Computed values

Formula & System & Method & Remark & Result \\
\hline
the reaction Ru(CH2CHCH2)* + O* → Ru* + CH2CHCH2O* on Ru(0001) & - & rev-vdW-DF2 & this method puts whole depositions too far uphill & reaction energy (each species adsorbed separately) 0.89 eV \\
bare Mo(110) & reaction Hf(OiPr)4 → C12H27HfO4* + H* (by C-H scission; Hf(OiPr)4 = tetraisopropoxohafnium), 1.54 nm² cell & rev-vdW-DF2//r²SCAN+rVV10 & not checked against measurements & reaction energy (from the separated reactants to the adsorbed products) -3.76 eV \\